crystal  case  method  remark  result
amorphous WO3 with 4.1 OH per nm² (a model of tungsten's native oxide)  reaction RuO4 → RuO4 (which only trades O with the surface, and is left with no bond to it), 1.46 nm² cell  r2SCAN+rVV10  one patch of a glass that a learned potential made; the saddle covers only part of the step; the saddle may be that of another motion  Bader charge of the reacting W atom at the transition state 3.08 e; Bader charge of the reacting Ru atom at the transition state 2.43 e
interstitial H near the interface of monoclinic HfO2(001) on amorphous SiO2  6.3 Å into the amorphous SiO2 from interface 1, bonded to 1 O at charge +1, bonded to 1 Si at charge -1, Fermi level at the VBM of monoclinic HfO2, against H2 molecules  HISS  one site in one model; not checked against measurements  E^f (q = +1) -2.88 eV; E^f (q = 0) 2.30 eV
the reaction Al(CH3CH(CH2)CH3)Br2* → Al(CH3CH(CH2)CH3)Br* + Br* on Al-terminated Al3Ti(110)  -  rev-vdW-DF2  -  TS Al···Br distance (bond cleavage) 3.26 angstrom; transition-state imaginary-mode wavenumber with immobile slab atoms, sign dropped 36 cm^-1; net atomic Bader charges summed over the adsorbate in the transition state -1.23 e; ZPE correction to the forward barrier 0.00 eV
the reaction Ir(MeCp)(chd)* + O* → Ir(cyclo[C(CH2)CHCHCHCH])(chd)* + OH* on Ir(111) precovered with 7.4 O per nm²  1.61 nm² cell, chd: 1,3-cyclohexadiene  harmonic transition-state theory on optB88-vdW//rev-vdW-DF2  the same calculation in rev-vdW-DF2 missed its lab check on clean surfaces' barriers; an adsorbed state may be short-lived; may be too fast, as any rise to the separated fragments isn't counted  log10 of the forward reaction rate per site in s⁻¹ at unit coverages and 200 °C 3.4; log10 of the forward reaction rate per site in s⁻¹ at unit coverages and 300 °C 5.2; log10 of the forward reaction rate per site in s⁻¹ at unit coverages and 400 °C 6.4
polar orthorhombic HfO$_{2}$ doped with 6.25% Y (cation-site basis) with both compensating (1.56%) and uncompensated (1.56%) vacancies on the O sites  zero stress, one Hf$_{30}$Y$_{2}$O$_{62}$ special quasirandom structure (SQS)  r2SCAN+rVV10  not checked against measurements  Hill-averaged bulk modulus 217 GPa; modulus of rigidity (Hill average) 108 GPa
amorphous indium gallium zinc oxide with an atomic ratio of In:Ga:Zn = 1:3:2  O atom (of those within 4 Å) whose 1s level changes most at an O vacancy holding two H (charge 0)  r2SCAN ΔSCF  not checked against measurements; a learned potential made the glass; some sites aren't minima in HSE06; some sites include a lasting rearrangement of the glass  site-averaged O 1s CLS (6 sites, site BE minus mean O BE in the defect-free film) -0.17 eV; O 1s binding energy minus its mean over O atoms in the defect-free film, lowest of 6 sites -0.43 eV; XPS binding-energy shift of O 1s from the oxygen average in the defect-free film (highest value among 6 sites) 0.41 eV; O 1s XPS BE shift variability between sites (1 SD, n = 6) 0.30 eV
amorphous indium gallium zinc oxide with an atomic ratio of In:Ga:Zn = 1:3:6  Ga atom (neighbours O at 1.84, 1.84, 1.85 and 1.87 Å; nearest metal Zn at 2.95 Å; 2.94 Å from the defect) at interstitial H (charge 0; as H on metal; nearest metals Zn at 1.8 Å, Zn at 1.8 Å, Ga at 2.9 Å, Ga at 2.9 Å and Zn at 3.2 Å)  r2SCAN  a learned potential made the glass; the structure isn't a minimum in HSE06; this method's Ga and In couplings were 30 to 70% too small in two measured radicals; the isotropic part lacks core polarization; this form is never the stable one in HSE06  ⁶⁹Ga Fermi-contact hyperfine constant -36.1 MHz; smallest-magnitude principal component of the ⁶⁹Ga HFC tensor -34.4 MHz; intermediate-magnitude principal value of the ⁶⁹Ga hyperfine tensor -36.7 MHz; ⁶⁹Ga hyperfine tensor eigenvalue of greatest magnitude -37.3 MHz
Si(111):H (one H atop each top-layer Si atom) at an added H coverage of 3.5 per nm²  A = 1.15 nm² per surface cell  r2SCAN+rVV10  a rebuilt layer, which a real surface needn't reach  avg. Bader partial charge prior to modification, surface Si binding 1 added H 0.34 e; avg. Bader partial charge, surface Si carrying 1 added H, after modification 0.96 e; starting mean length of the surviving Si–Si back bonds at surface Si to which 1 added H will be bonded 2.351 angstrom; average backbond length to Si after the modification for surface Si bound to 1 of the added H (intact backbonds only) 2.336 angstrom